- Y3Mg11 [Immm]: r²SCAN absorptive part of the interband relative permittivity at 0.5 eV 123, absorptive part of the interband relative permittivity at 0.75 eV 52, absorptive part of the interband relative permittivity at 1 eV 25, absorptive part of the interband relative permittivity at 1.25 eV 18, absorptive part of the interband relative permittivity at 1.5 eV 16, absorptive part of the interband relative permittivity at 2 eV 18